Simulation summary

When monoclinic ordered Pt5In0.5Ga2.5 [No. 10] is calculated with PET-OMat-S (machine-learned potential), the energy of formation is -0.5 eV per atom.
When monoclinic Al4Cu2Ti3 (1 1 0) [No. 12] (11.2 Å slab) is calculated with HLE17, the work function is 4.5 eV.
We ran v2-sregTM on Cd on the Zn site in tetragonal Pt6ScZn [No. 123] (site fraction 1/4) and found that its density of states within about 0.4 eV of the Fermi level is 0.704 states/eV per atom.
When La2Ni2O5 [C2/c] is calculated with HSE06, the theoretical band gap is 2.8 eV.
We ran r2SCAN on hexagonal ordered ScTe0.5Se0.5 [No. 194] and found that its lattice constant a is 3.959 Å and its lattice constant c is 13.31 Å.
We ran PBEsol on a neutral N vacancy (site 3 of 5) in CsSrN9 [C2/c] (44-atom cell) and found that its theoretical widest gap near the Fermi level is 2.987 eV and its theoretical gap between filled and empty levels is 0.606 eV.
When the (100) surface of CuBiS2 [Fdd2] (7.6 Å film) is calculated with optB88-vdW (remark: doubtful: it includes the strain energy of another functional's geometry), the surface energy is 0.4 J/m².
We ran MS-PBEl on Y5ErO9 [P31m] (middle pair) (remark: doubtful) and found that its theoretical widest gap near the Fermi level is 2.011 eV and its theoretical gap between filled and empty levels is 2.011 eV.
We ran PBEsol on orthorhombic GePdZr (0 1 0) [No. 62] (7.9 Å slab) and found that its work function is 4.3 eV.
When a neutral Hf interstitial in Cs2HfBrI5 [I4mm] (36-atom cell, from the pure elements) is calculated with PET-OMat-S (machine-learned potential), the defect formation energy is 3.3 eV.
When monoclinic IrRu8 [No. 12] is calculated with r2SCAN, the density of states within about 0.4 eV of the Fermi level is 0.992 states/eV per atom.
We ran WC on Sr2Mg6Zn3 [P-62m] and found that its theoretical band gap is 0.0 eV.
We ran r2SCAN on trigonal Ba2Sr7 (10-11) [No. 164] (10.5 Å slab) and found that its work function is 2.5 eV.
We ran HISS on stannite copper cadmium germanium selenide [No. 121] (remark: doubtful) and found that its theoretical widest gap near the Fermi level is 1.260 eV. In the lab, it shows a band gap of 1.2 eV (α, stannite type).
We ran r2SCAN on Al on the In site (site 1 of 3) in monoclinic ordered In0.6Ga0.4P [No. 8] (site fraction 1/9) and found that its theoretical widest gap near the Fermi level is 1.545 eV and its theoretical gap between filled and empty levels is 1.545 eV.
When Lu on the vanadium site in AlB2-type vanadium diboride (site fraction 1/8) is calculated with PBEsol+SOC, the density of states within about 0.4 eV of the Fermi level is 0.378 states/eV per atom.
When orthorhombic BaIn (0 0 1) [No. 63] (8.2 Å slab) is calculated with mTASK, the work function is 1.8 eV.
We ran optB88-vdW on In substituting for Sn in ScPt9Sn2 [P4/mmm] (1 in 4) (remark: doubtful: it includes the strain energy of another functional's geometry) and found that its substitution energy is -0.6 eV.
We ran r2SCAN on the (11-20) surface of BaTlAs [P3m1] (11.5 Å film) and found that its surface energy is 0.5 J/m².
We ran SCAN+rVV10 on Sr on the La site (6-fold site) in tetragonal Al2La3 [No. 127] (site fraction 1/18) (remark: doubtful: it includes the strain energy of another functional's geometry) and found that its substitution energy is 0.6 eV.
When a neutral As monovacancy in rhombohedral AsOYZn [No. 166] (simulation box of 32 atoms) is calculated with r2SCAN (remark: doubtful: the moment doesn't fit the electron count, so bands are partly filled on this k-mesh), the net spin moment of the cell is 0.556 μB and the largest spin moment on one atom is 0.050 μB.
We ran r2SCAN on monoclinic Mo3NbS6Se2 [No. 6] and found that its density of states within about 0.4 eV of the Fermi level is 0.306 states/eV per atom.
When tetragonal Co5Pd [No. 123] is calculated with AM05, the density of states within about 0.4 eV of the Fermi level is 1.111 states/eV per atom, the spin polarisation near the Fermi level is -64.86 % and the largest spin moment on one atom is 1.752 μB.
When Bi on the Mg site in orthorhombic MgO3V [No. 63] (site fraction 1/6) is calculated with PBEsol (remark: doubtful: the cell isn't fully relaxed), the net spin moment of the cell is 7 μB and the largest spin moment on one atom is 0.854 μB.